First-principles data

We ran r2SCAN on Ag2CuF4 (Cmmm) and found that its net spin moment is 0.00 μB per atom. We ran r2SCAN on CaLaNi$_{2}$ (Amm2) and found that its average Bader volume per Ca atom is 15.1 Å3, its average Bader volume per La atom is 25.6 Å3 and its average Bader volume per Ni atom is 24.3 Å3. When TaMnB$_{3}$ (Cmcm) is calculated with r2SCAN, the incompressibility is 266 GPa. We ran r2SCAN on TiPd$_{12}$In$_{3}$ (P4/mmm) and found that its calculated band gap E$_{g}$ is 0.00 eV.